[r²SCAN0] HfTiO4 (P4/nbm), started as P4/nbm: calculated smallest valence-to-conduction band gap at the same k-point = 5.875 eV